crystal & space group & method & cell volume per atom [Å³/atom] \\
\hline
Cd$_{4}$MgS$_{5}$ & R3m & PET-OMat-S (machine-learned potential) & 25.5 \\